The etch step (*O)2SiF2 + F(g) → (*O)SiF3 + *O• (F• breaking the Si-O back bond, from the Si side; once the site has reacted with 1 HF) on α-cristobalite SiO2(101), θ(F) = 4.9 nm⁻² (1.63 nm² cell) was studied in ωB97M-V//r2SCAN+rVV10 with a CCSD(T) cluster correction (remark: not checked against measurements), where its adsorption energy before reaction (negative if bound) equals 0.02 eV and its reaction energy (from the separated reactants to the product) equals -0.55 eV.
Within r2SCAN+rVV10, the reaction SiH2Cl2(g) → SiHCl2* + H* (dissociative adsorption) at two neighbouring atoms of a step's edge (bare Si and bare Si) on Si(001)-(2×1) with SB steps lacking rebonded edge atoms and H passivation away from the reaction site (4.73 nm² cell) (remark: not checked against measurements) is found to have an adsorption energy before reaction (negative if bound) of -0.35 eV and a reaction energy (from the separated reactants to the product) of -2.39 eV.
The reaction Si2H6(g) → Si2H5* + H* (dissociative adsorption) at the two atoms of one dimer (bare Ge and bare Ge) on clean Si0.5Ge0.5(001)-2×1, strained to the lattice of Si (−2.0%) (2.36 nm² cell) was studied in RPBE//r2SCAN+rVV10 (remark: not checked against measurements; one random arrangement of the alloy), where its adsorption energy before reaction (negative if bound) equals 0.19 eV and its reaction energy (from the separated reactants to the product) equals -0.74 eV.